Formula & System & Method & Remark & Eb/n relative to isolated gas-phase atoms (positive = bound) [eV] & Binding energy relative to separate adsorbed clusters of 4 and 2 atoms (positive if bound) [eV] & Binding energy relative to separate adsorbed clusters of 3 and 3 atoms (positive if bound) [eV] \\
\hline
Bi6 supported on H-capped Si(111), with a single H atom per top-layer Si atom & lowest form found, unreacted with the surface & r2SCAN+rVV10 & this method missed its lab check & 2.04 & 1.50 & 2.62 \\